1. Ta<sub>6</sub>NiRu (space group Pm-3): r²SCAN 5d orbital population per Ta atom (occupied states) 4.0, centroid of the occupied Ta 5d PDOS (E<sub>F</sub> = 0) -2.28 eV, 3d orbital population per Ni atom (occupied states) 8.7, centroid of the occupied Ni 3d PDOS (E<sub>F</sub> = 0) -2.28 eV, 4d orbital population per Ru atom (occupied states) 7.2, centroid of the occupied Ru 4d PDOS (E<sub>F</sub> = 0) -2.75 eV
2. Rb<sub>2</sub>TiPoSe<sub>2</sub> (space group C2/m): r2SCAN+rVV10 4p orbital population per Se atom (occupied states) 4.8, band center ε_4p − E<sub>VBM</sub> of occupied Se states -2.07 eV
3. La2NiPt3Sn4 (space group P-4m2): r²SCAN 5d orbital population per Pt atom (occupied states) 9.0, centroid of the occupied Pt 5d PDOS (E<sub>F</sub> = 0) -3.68 eV, 5s orbital population per Sn atom (occupied states) 1.4, centroid of the occupied Sn 5s PDOS (E<sub>F</sub> = 0) -7.94 eV, 5p orbital population per Sn atom (occupied states) 2.8, centroid of the occupied Sn 5p PDOS (E<sub>F</sub> = 0) -3.31 eV
4. RbHg<sub>2</sub>BSe<sub>4</sub> (space group I222): r2SCAN+rVV10 4p orbital population per Rb atom (occupied states) 6.0, band center ε_4p − E<sub>VBM</sub> of occupied Rb states -10.24 eV, 5d orbital population per Hg atom (occupied states) 9.9, band center ε_5d − E<sub>VBM</sub> of occupied Hg states -6.72 eV, 2p orbital population per B atom (occupied states) 2.3, 4p orbital population per Se atom (occupied states) 4.6